Simulation summary

Na3Ag2AuF6 in No. 12, under biaxial strain of +0.8% in the (001) plane by r2SCANh -> computed E_gap 3.2 eV
Pb2MnI6 in No. 162 by r2SCAN+rVV10+SOC -> magnetic moment 0.6 Bohr magnetons per atom
Cs5AgCl4 in I4/mmm, +0.8% uniaxial strain along [001] by hybrid DFT (HSE06) -> computed E_gap 1.9 eV
V2S3 in R-3c, at 4 GPa by hybrid DFT (HSE06) -> V/N 15 Å³ per atom
CuAt in F-43m by DFT (r2SCAN) -> V/N 30 Å³ per atom
InBN2 in No. 115 by PBEsol+D3 -> enthalpy of formation -0.2 eV/atom
Si5GeP8 in No. 9 by DFT (r2SCAN) (remark: doubtful) -> orientationally averaged effective hole mass (harmonic average) 2.137 m_e
Li2In2S3Se in No. 5 by hybrid DFT (HSE06) (remark: without LO-TO splitting) -> highest phonon wavenumber at q = 0 (without LO–TO splitting) 361 cm-1
LaNi4Cu in No. 216 by SevenNet-0 (machine-learned potential) -> enthalpy of formation -0.2 eV/atom [observed: LaNi4Cu (P6/mmm): formation enthalpy -34.2 kcal/mol (298 K, aluminum solution calorimetry)]
KNaLi2Be4SbP3 in No. 8 by DFT (r2SCAN) -> compression modulus 48 GPa
SnSiO4 in No. 65, biaxially strained by +3% in the (010) plane, cell otherwise fixed by DFT (r2SCAN) -> mean distance to the closest neighbouring atom 1.883 angstrom, shortest Si nearest-neighbour distance 1.810 angstrom, longest Si–X distance (X = first-shell neighbor) 1.898 angstrom
AgZr in No. 164 by DFT (PBEsol) -> c-axis resistivity–mean free path product 16.72 10⁻¹⁶ Ω m²
Ga2Al2PN3 in No. 25 by DFT (PBEsol) -> V/N 13 Å³ per atom
ScNiC2 in No. 38 by DFT (PBEsol) -> enthalpy of formation -0.4 eV/atom
In2Al2N3Sb in Pm by DFT (r2SCAN) -> computed E_gap 0.0 eV
Si3Ni2 in No. 139 by r2SCAN+rVV10 -> enthalpy of formation -0.1 eV/atom
LaY3O6 in No. 8 by DFT (r2SCAN) -> relative permittivity εr (electronic contribution, averaged over directions) 4.216, direction-averaged n(0) 2.053
Ag2MgGeTe4 in No. 82 by PET-MAD-S 1.6 (machine-learned potential) -> V/N 32 Å³ per atom
Cd4Zn2S3Se3 in No. 156 by DFT (PBEsol) -> orientationally averaged effective hole mass (harmonic average) 0.293 m_e, GH 18.83 GPa, aggregate Young's modulus Y (VRH) 51.07 GPa, c11 82.39 GPa, c12 46.79 GPa
InAl3NSb3 in No. 160 by DFT (r2SCAN) -> crystal density 4.873 g/cm^3, mean distance to the closest neighbouring atom 2.278 angstrom, a 8.175 angstrom, lattice constant c 10.15 angstrom, average nearest-neighbor distance at the 4-coordinate N site 2.075 angstrom
D019 Mn3Ge by r2SCAN+rVV10 -> mean density of states in a window of roughly ±0.2 eV centred on EF 0.724 states/eV per atom, near-EF spin polarization -25.53 %, highest spin magnetic moment among all atomic sites 3.562 Bohr magnetons [observed: ordered moment 2 μB (hexagonal, for Mn, neutron diffraction)]
InGa2AlAs4 in Pmm2, +0.8% biaxial strain in the (100) plane by SOGGA -> V/N 24 Å³ per atom
CsAgTe in No. 194 by DFT (PBEsol) -> c13 11.01 GPa, c33 31.22 GPa, c44 11.76 GPa, ν_VRH 0.266, longitudinal wave velocity of the polycrystalline aggregate 2.880 km s⁻¹, polycrystalline shear wave velocity 1.625 km s⁻¹
YIrGa5 in No. 123 by MACE-MPA-0 (machine-learned potential) (remark: without LO-TO splitting) -> highest phonon wavenumber at q = 0 (without LO–TO splitting) 233 cm-1
ZrSnO4 in No. 119, under biaxial strain of +1.6% in the (001) plane by B3PW91 -> computed E_gap 5.0 eV
wurtzite BeO in P63mc, -0.75% biaxial strain in the (11-20) plane by SCAN -> E_strained − E_unstrained 1.570 meV/atom, mean biaxial stress (tension positive) -4.034 GPa
Zn2InPN4 in No. 82 by hybrid DFT (HSE06) -> computed E_gap 2.8 eV
Ni4Bi3PTe4 in P3m1 by rVV10 -> compression modulus 46 GPa
KRbPdO2 in C2/m by hybrid DFT (HSE06) -> enthalpy of formation -1.0 eV/atom
Ba2Ir in No. 186 by optB88-vdW (remark: doubtful: it relaxed to a cell whose proportions differ from the given one's by over 8%) -> enthalpy of formation -0.2 eV/atom
NiPdIn4 in P4/mmm by PET-OMat-S (machine-learned potential) -> wavenumber of the lowest-lying optical phonon at the Brillouin zone centre (negative if imaginary) 77.30 cm-1
ZnCd2Al3Bi3S3 in No. 8 by r2SCAN+D3(BJ)-ATM -> enthalpy of formation -0.4 eV/atom